First-principles data

Formula & System & Theory & Remark & ω_max(Γ) [cm^-1] \\
\hline
D019 YAl₃ & ε_biax = -2.4% in the (0001) plane & DFT (r2SCAN) & without LO-TO splitting & 331 \\